DFT results

According to ωB97M-V//ωB97X-D3(BJ), gaseous Fe(OH)(Me-amd) (name: (N,N'-dimethylacetamidinato)(hydroxo)iron) has a proportion of Fe 3d character in the vertically ionised molecular orbital of 94 %, a proportion of Fe 4s character in the vertically ionised molecular orbital of 6 % and a root-mean-square radius of the orbital emptied on vertical ionisation of 0.9 Å. According to ωB97M-V//ωB97X-D3(BJ), gaseous FeH2(CO)4 (name: tetracarbonyldihydridoiron) has a proportion of Fe 3d character in the vertically ionised molecular orbital of 84 %, a proportion of O 2p character in the vertically ionised molecular orbital of 9 %, a proportion of C 2p character in the vertically ionised molecular orbital of 6 % and a root-mean-square radius of the orbital emptied on vertical ionisation of 1.2 Å. According to ωB97M-V//ωB97X-D3(BJ), gaseous FeCpH(CO) (name: carbonyl(cyclopentadienyl)hydridoiron) has a proportion of Fe 3d character in the vertically ionised molecular orbital of 83 %, a proportion of C 2p character in the vertically ionised molecular orbital of 11 %, a proportion of O 2p character in the vertically ionised molecular orbital of 5 % and a root-mean-square radius of the orbital emptied on vertical ionisation of 1.2 Å. According to ωB97M-V//ωB97X-D3(BJ), gaseous FeCl(CO)2 (name: dicarbonylchloroiron) (remark: a ground state's spin is unsure) has a proportion of Fe 3d character in the vertically ionised molecular orbital of 61 %, a proportion of C 2p character in the vertically ionised molecular orbital of 16 %, a proportion of O 2p character in the vertically ionised molecular orbital of 11 %, a proportion of Cl 3p character in the vertically ionised molecular orbital of 6 % and a root-mean-square radius of the orbital emptied on vertical ionisation of 1.6 Å. At the ωB97M-V//ωB97X-D3(BJ) level, gaseous FeCpH(CO)2 (name: dicarbonyl(cyclopentadienyl)hydridoiron) shows a proportion of Fe 3d character in the vertically ionised molecular orbital of 76 %, a proportion of C 2p character in the vertically ionised molecular orbital of 14 %, a proportion of O 2p character in the vertically ionised molecular orbital of 8 % and a root-mean-square radius of the orbital emptied on vertical ionisation of 1.3 Å. According to ωB97M-V//ωB97X-D3(BJ), gaseous Fe(C2H4)(CO)3 (name: tricarbonyl(ethylene)iron) (remark: a ground state's spin is unsure) has a proportion of Fe 3d character in the vertically ionised molecular orbital of 63 %, a proportion of C 2p character in the vertically ionised molecular orbital of 20 %, a proportion of O 2p character in the vertically ionised molecular orbital of 14 % and a root-mean-square radius of the orbital emptied on vertical ionisation of 1.5 Å. According to ωB97M-V//ωB97X-D3(BJ), gaseous Fe(CO)4(SMe2) (name: tetracarbonyl(dimethyl sulfide)iron) has a proportion of Fe 3d character in the vertically ionised molecular orbital of 60 %, a proportion of C 2p character in the vertically ionised molecular orbital of 18 %, a proportion of O 2p character in the vertically ionised molecular orbital of 13 %, a proportion of C 2s character in the vertically ionised molecular orbital of 4 % and a root-mean-square radius of the orbital emptied on vertical ionisation of 1.5 Å.